Calculated properties

harmonic transition-state theory on rev-vdW-DF2 predicts that the elementary step *MoOBr₂ → *MoBr₂ + *O on tetragonal-phase MoSi₂(110) with mixed Mo/Si termination (remark: this method missed its lab check on barriers) has a lg(k_fwd/s⁻¹) at 200 °C of 3.4, a lg(k_fwd/s⁻¹) at 300 °C of 5.1, a lg(k_fwd/s⁻¹) at 400 °C of 6.4 and a lg(k_rev/s⁻¹) at 300 °C, site-normalised, unit coverages of 7.5. harmonic transition-state theory on rev-vdW-DF2 gives the reaction AlH(EtCp)* → AlH* + (EtCp)* on Al-terminated Ni2Al3(10-11) (remark: this method missed its lab check on barriers) a lg(k_fwd/s⁻¹) at 200 °C of 9.5, a lg(k_fwd/s⁻¹) at 300 °C of 10.0, a lg(k_fwd/s⁻¹) at 400 °C of 10.4 and a lg(k_rev/s⁻¹) at 300 °C, site-normalised, unit coverages of 3.6. harmonic transition-state theory on optB88-vdW//rev-vdW-DF2 predicts that the reaction HCl* → Cl* + H* on Si-terminated NbSi2(10-12) precovered with 13.7 O per nm² (1.53 nm² cell) (remark: the same calculation in rev-vdW-DF2 missed its lab check on clean surfaces' barriers; the surface itself rearranges; the layer rearranges into a lower form than its reference; an adsorbed state may be short-lived; only a state on top of the layer, and a chemisorbed one may have been missed; the layer has a lower arrangement that the search missed; counts from the reactant's rearranged layer; the top may be too high, as its layer is in a higher form than the reactant's; may include a further rebuilding of the surface; a lower path, on which other bonds change too, may exist; no saddle, as the path falls straight to the products) has a lg(k_fwd/s⁻¹) at 200 °C of 11.9, a lg(k_fwd/s⁻¹) at 300 °C of 11.7 and a lg(k_fwd/s⁻¹) at 400 °C of 11.7. harmonic transition-state theory on optB88-vdW//rev-vdW-DF2 gives Si₃H₈* → SiH₃SiH₂* + SiH₃* on the (111) face of NiSi, Ni/Si-terminated, with 1.3 iPr-amd nm⁻² preadsorbed (1.54 nm² cell, iPr-amd: N,N'-diisopropylacetamidinate) (remark: the same calculation in rev-vdW-DF2 missed its lab check on clean surfaces' barriers; an adsorbed state may be short-lived; only a state on top of the layer, and a chemisorbed one may have been missed; it may split as it lands; the layer rearranges into a higher form than its reference, and a lower one may exist) a lg(k_fwd/s⁻¹) at 200 °C of 3.8, a lg(k_fwd/s⁻¹) at 300 °C of 5.0 and a lg(k_fwd/s⁻¹) at 400 °C of 5.9. harmonic transition-state theory on r2SCAN+rVV10//rev-vdW-DF2 predicts that the reaction Si3H8* + Cl* → SiH3SiH2SiH2* + HCl* on Ni-terminated δ-Ni2Si(100) (axes b < a < c) precovered with 5.7 Cl per nm² (1.05 nm² cell) (remark: the same calculation in rev-vdW-DF2 missed its lab check on clean surfaces' barriers; an adsorbed state may be short-lived; it may split as it lands; the barrier may be too high, as the path starts above the reactants' lowest state; the layer rearranges into a higher form than its reference, and a lower one may exist; close to its periodic image, so may depend on the cell's size) has a log10 k_fwd (s⁻¹ per site, unit coverages) at 200 °C of -6.0, a log10 k_fwd (s⁻¹ per site, unit coverages) at 300 °C of -2.9 and a log10 k_fwd (s⁻¹ per site, unit coverages) at 400 °C of -0.6. harmonic transition-state theory on r2SCAN+rVV10//rev-vdW-DF2 gives *NH₃ → *NH₂ + *H on Mo(321) predosed with bromine to 7.2 atoms nm⁻² (1.11 nm² cell) (remark: the same calculation in rev-vdW-DF2 missed its lab check on clean surfaces' barriers) a lg(k_fwd/s⁻¹) at 200 °C of 4.7, a lg(k_fwd/s⁻¹) at 300 °C of 6.1, a lg(k_fwd/s⁻¹) at 400 °C of 7.1 and a lg(k_rev/s⁻¹) at 300 °C, site-normalised, unit coverages of -2.9. harmonic transition-state theory on RPBE//rev-vdW-DF2 predicts that the reaction Ti(CH3NCH2)(N(CH3)2)* → Ti(N(CH3)2)* + CH3NCH2* on Si/Ti-terminated Ti5Si3(0001) (remark: the program warned about an electronic state) has a lg(k_fwd/s⁻¹) at 200 °C of 5.3, a lg(k_fwd/s⁻¹) at 300 °C of 6.7, a lg(k_fwd/s⁻¹) at 400 °C of 7.6 and a lg(k_rev/s⁻¹) at 300 °C, site-normalised, unit coverages of 12.6. harmonic transition-state theory on rev-vdW-DF2 predicts that AlH₂F* → AlHF* + H* on the Al-terminated D0₂₃ ZrAl₃(110) surface (remark: this method missed its lab check on barriers) has a lg(k_fwd/s⁻¹) at 200 °C of 10.9, a lg(k_fwd/s⁻¹) at 300 °C of 11.4, a lg(k_fwd/s⁻¹) at 400 °C of 11.7, a lg(k_rev/s⁻¹) at 300 °C, site-normalised, unit coverages of 11.9 and a base-10 logarithm of the reactive sticking coefficient at 300 °C of 0.0. harmonic transition-state theory on rev-vdW-DF2 predicts that the splitting of surface-bound CH₂OH into surface-bound CH₂ and OH on the Si-terminated (210) face of HfSi (b shortest, a longest) (remark: this method missed its lab check on barriers) has a lg(k_fwd/s⁻¹) at 200 °C of 10.2, a lg(k_fwd/s⁻¹) at 300 °C of 10.8, a lg(k_fwd/s⁻¹) at 400 °C of 11.2 and a lg(k_rev/s⁻¹) at 300 °C, site-normalised, unit coverages of -6.0. harmonic transition-state theory on optB88-vdW//rev-vdW-DF2 gives surface decomposition of CH₃CH₂CH₃* to CH₃CH₂CH₂* + H* on the Al termination of NiAl(100) (remark: the same calculation in rev-vdW-DF2 missed its lab check on barriers) a lg(k_fwd/s⁻¹) at 200 °C of 2.8, a lg(k_fwd/s⁻¹) at 300 °C of 4.4, a lg(k_fwd/s⁻¹) at 400 °C of 5.4, a lg(k_rev/s⁻¹) at 300 °C, site-normalised, unit coverages of -1.3 and a base-10 logarithm of the reactive sticking coefficient at 300 °C of -7.8. harmonic transition-state theory on r2SCAN+rVV10//rev-vdW-DF2 predicts that CH₂C(O)CHC(O)O(ads) → CH₂C(O)CHCO(ads) + O(ads) on the Pt(111) surface (remark: the same calculation in rev-vdW-DF2 missed its lab check on barriers) has a lg(k_fwd/s⁻¹) at 200 °C of 0.6, a lg(k_fwd/s⁻¹) at 300 °C of 2.7, a lg(k_fwd/s⁻¹) at 400 °C of 4.2 and a lg(k_rev/s⁻¹) at 300 °C, site-normalised, unit coverages of 2.9. harmonic transition-state theory on RPBE//rev-vdW-DF2 gives the reaction Cu(vtms)* → Cu* + vtms* on Cu(111) (vtms: vinyltrimethylsilane, SiC5H12) (remark: DFT didn't follow the whole path) a lg(k_fwd/s⁻¹) at 200 °C of 0.9, a lg(k_fwd/s⁻¹) at 300 °C of 3.1, a lg(k_fwd/s⁻¹) at 400 °C of 4.6 and a lg(k_rev/s⁻¹) at 300 °C, site-normalised, unit coverages of 13.1. harmonic transition-state theory on RPBE//rev-vdW-DF2 gives the SiCl₃F* → SiCl₃* + F* elementary reaction on Si-terminated ZrSi₂ ((021) facet, axes c < a < b) (remark: a lower path, on which other bonds change too, may exist; DFT didn't follow the whole path; the reactant is unbound in this method, so this means little) a lg(k_fwd/s⁻¹) at 200 °C of -0.3, a lg(k_fwd/s⁻¹) at 300 °C of 1.9 and a lg(k_fwd/s⁻¹) at 400 °C of 3.4. harmonic transition-state theory on rev-vdW-DF2 gives *RuCl₄ → *RuCl₃ + *Cl on C₂H₅*-precovered Ru(0001), 4.9 C₂H₅* nm⁻² (1.02 nm² cell) (remark: this method missed its lab check on clean surfaces' barriers; the layer rearranges into a higher form than its reference, and a lower one may exist; the layer has a lower arrangement that the search missed; the barrier may be too high, as the path starts above the reactants' lowest state; the search may have missed a lower arrangement of the layer; may be too fast, as any rise to the separated fragments isn't counted) a lg(k_fwd/s⁻¹) at 200 °C of 2.7, a lg(k_fwd/s⁻¹) at 300 °C of 4.4 and a lg(k_fwd/s⁻¹) at 400 °C of 5.7. harmonic transition-state theory on optB88-vdW//rev-vdW-DF2 predicts that the reaction Ir(CH2CHCHCH2)(Cp)* → Ir(cyclo[CCHCHCHCH])(CH2CHCHCH2)* + H* on Ir(211) precovered with 7.7 CO per nm² (1.82 nm² cell) (remark: the same calculation in rev-vdW-DF2 missed its lab check on clean surfaces' barriers; may be too fast, as any rise to the separated fragments isn't counted) has a lg(k_fwd/s⁻¹) at 200 °C of 2.2, a lg(k_fwd/s⁻¹) at 300 °C of 4.1, a lg(k_fwd/s⁻¹) at 400 °C of 5.4 and a log10 of the probability of reaction per impinging gas molecule at 300 °C, provided the layer does not block it of 0.0. harmonic transition-state theory on RPBE//rev-vdW-DF2 predicts that the surface step RhCl(PF₃)₂* + H* → Rh(PF₃)₂* + HCl* on an Rh(111) slab carrying 5.1 preadsorbed H atoms per nm² (1.57 nm² cell) (remark: it may split as it lands; the barrier may be too low, as DFT didn't follow the whole path; DFT didn't follow the whole path; may be too fast, as any rise to the separated fragments isn't counted) has a log10 k_fwd (s⁻¹ per site, unit coverages) at 200 °C of 6.3, a log10 k_fwd (s⁻¹ per site, unit coverages) at 300 °C of 7.8 and a log10 k_fwd (s⁻¹ per site, unit coverages) at 400 °C of 8.9.